With DD-PBE0 on HSE06 geometries, we obtain for the complex formed by substitutional tantalum on the hafnium site and a hydrogen interstitial (Ta_{Hf}–H_{i}) in monoclinic HfO2 (charge +1, spin 1/2, about C1 symmetry, nucleus: Ta with 7 O at 2.06 to 2.19 Å and 1 H at 2.35 Å, part of the defect and with the most spin) (remark: this charge is never the stable one) an integrated spin magnetization in the atom's Voronoi volume of 0.677 electrons. With PBEsol on HSE06 geometries, we obtain for the complex formed by substitutional boron on the silicon site and substitutional fluorine on the carbon site (BSi–FC) in 4H-SiC (4H polytype, charge +1, spin 1/2, on the hexagonal site of Si and the quasi-cubic site of C, about C1 symmetry, nucleus: Si with 4 C at 1.88 to 1.89 Å, 2.9 Å from the atom with the most spin) (remark: this charge is never the stable one) an integrated spin magnetization in the atom's Voronoi volume of 0.028 electrons.